DFT results

- tetragonal intermetallic TaV2Co5 in I4/mmm: PBEsol elastic stiffness c33 385.6 GPa, elastic stiffness c44 147.5 GPa, isotropic Poisson ratio (VRH) 0.310, longitudinal wave speed c_L in a polycrystal 6.254 km/s, polycrystalline transverse sound velocity 3.281 km/s, Debye temperature Θ_D from the average sound velocity 485.0 K
- tetragonal Al2TeSe4 in I4/m: r2SCAN elastic stiffness c33 86.74 GPa, elastic stiffness c44 20.03 GPa, isotropic Poisson ratio (VRH) 0.127, longitudinal wave speed c_L in a polycrystal 3.382 km/s, polycrystalline transverse sound velocity 2.211 km/s, Debye temperature Θ_D from the average sound velocity 240.8 K
- tetragonal intermetallic Y5AgIn4 in P4/mmm: PBEsol elastic stiffness c33 81.94 GPa, elastic stiffness c44 48.27 GPa, isotropic Poisson ratio (VRH) 0.310, longitudinal wave speed c_L in a polycrystal 3.951 km/s, polycrystalline transverse sound velocity 2.071 km/s, Debye temperature Θ_D from the average sound velocity 236.0 K
- rhombohedral intermetallic Ni2AuIn4 in R-3m: PBEsol elastic stiffness c33 140.1 GPa, elastic stiffness c44 46.25 GPa, isotropic Poisson ratio (VRH) 0.364, longitudinal wave speed c_L in a polycrystal 3.751 km/s, polycrystalline transverse sound velocity 1.737 km/s, Debye temperature Θ_D from the average sound velocity 217.0 K
- tetragonal ordered Ba2As0.5P0.5 in P4/mmm: PBEsol elastic stiffness c33 56.80 GPa, elastic stiffness c44 6.26 GPa, isotropic Poisson ratio (VRH) 0.349, longitudinal wave speed c_L in a polycrystal 3.016 km/s, polycrystalline transverse sound velocity 1.453 km/s, Debye temperature Θ_D from the average sound velocity 145.9 K
- tetragonal strontium zinc germanide (SrZn4Ge3) in P4/mmm: HSE06 elastic stiffness c33 101.1 GPa, elastic stiffness c44 46.53 GPa, isotropic Poisson ratio (VRH) 0.272
- trigonal Mg5CdSSe5 in P31m: PBEsol elastic stiffness c33 73.34 GPa, elastic stiffness c44 13.81 GPa, highest phonon frequency at q = 0 for the cell used in the calculation 323.8 cm⁻¹, mixing energy relative to Cd6SSe5 and Mg6SSe5 in the P31m structure 3.349 meV/atom, isotropic Poisson ratio (VRH) 0.364, longitudinal wave speed c_L in a polycrystal 4.448 km/s
- Y8As3Te4S in R-3m: HSE06 elastic stiffness c33 118.7 GPa, elastic stiffness c44 60.29 GPa, isotropic Poisson ratio (VRH) 0.238
- tetragonal intermetallic Ti2PtNi2 in P4/mbm: PBEsol elastic stiffness c33 269.5 GPa, elastic stiffness c44 89.65 GPa, isotropic Poisson ratio (VRH) 0.309, longitudinal wave speed c_L in a polycrystal 5.616 km/s, polycrystalline transverse sound velocity 2.951 km/s, Debye temperature Θ_D from the average sound velocity 415.9 K
- Ag3TaSSe3 in R3m: PBEsol elastic stiffness c33 40.72 GPa, elastic stiffness c44 17.77 GPa, isotropic Poisson ratio (VRH) 0.294, longitudinal wave speed c_L in a polycrystal 2.745 km/s, polycrystalline transverse sound velocity 1.482 km/s, Debye temperature Θ_D from the average sound velocity 162.4 K
- rhombohedral hafnium zirconium molybdenum carbide (HfZr2MoC4) in R3m: PBEsol elastic stiffness c33 488.7 GPa, elastic stiffness c44 208.3 GPa, isotropic Poisson ratio (VRH) 0.216, longitudinal wave speed c_L in a polycrystal 7.667 km/s, polycrystalline transverse sound velocity 4.614 km/s, Debye temperature Θ_D from the average sound velocity 666.1 K
- tetragonal intermetallic ZrTi2Ru3 in P4/mmm: PBEsol elastic stiffness c33 394.0 GPa, elastic stiffness c44 79.64 GPa, isotropic Poisson ratio (VRH) 0.305, longitudinal wave speed c_L in a polycrystal 6.238 km/s, polycrystalline transverse sound velocity 3.304 km/s, Debye temperature Θ_D from the average sound velocity 445.4 K